Simulation summary

According to DFT (r2SCAN), WTe2O8 (P-3m1) (remark: doubtful: it includes the strain energy of another functional's geometry) has a ΔHf of -1.09 eV per atom.
At the HSE06+D3 level, K2HfI6 (R-3) shows an average volume per atom of 42.6 Å^3/atom.
At the DFT (PBEsol) level, Ba2LaPdO6 (Fm-3m) shows a νH of 0.349, a polycrystalline longitudinal sound velocity of 5.332 km/s, a polycrystalline transverse sound velocity of 2.569 km/s and a Debye temperature ΘD from the average sound velocity of 346.2 K.
According to hybrid DFT (HSE06), Sn3PbSe2Te2 (Fmm2) has a ΔHf of -0.36 eV per atom.
At the WC level, YAg2Zn2 (I4/mmm) (-1.2% biaxial strain in the (110) plane) shows an average volume per atom of 18.4 Å^3/atom.
At the HSE06+D3 level, Ga2PbBr6 (R3) shows an average volume per atom of 35.7 Å^3/atom.
According to hybrid DFT (HSE06), Sr2SeTe (P4/nmm) has a calculated lowest direct bandgap of 2.529 eV.
At the DFT (PBEsol) level, BaRu2C2 (I4/mmm) shows a density of states N(E) averaged over approximately EF ± 0.2 eV of 0.459 states/eV per atom, a G_VRH of 55.55 GPa, an aggregate Young's modulus Y (VRH) of 143.7 GPa, an elastic stiffness c11 of 250.9 GPa, an elastic stiffness c12 of 122.7 GPa and an elastic stiffness c13 of 56.36 GPa.
According to DFT (PBEsol), Cr3Si-type V3Pt (+0.75% axial strain in the [110] direction) (remark: without LO-TO splitting) has a highest-frequency Γ mode without LO–TO splitting of 293 cm-1.
At the DFT (r2SCAN) level, KInO2 (P6_3/mmc) ((11-20)-plane biaxial strain: +2%, cell clamped out of plane) shows a calculated bandgap energy of 2.58 eV.
At the DFT (PBEsol) level, CsRbH2S2 (Pm) (biaxially strained by +0.75% in the (100) plane) shows a calculated bandgap energy of 3.00 eV.
At the DFT (r2SCAN) level, LiSr2AgO4 (P4/mmm) (+3% axial strain in the [001] direction) shows an average volume per atom of 14.2 Å^3/atom.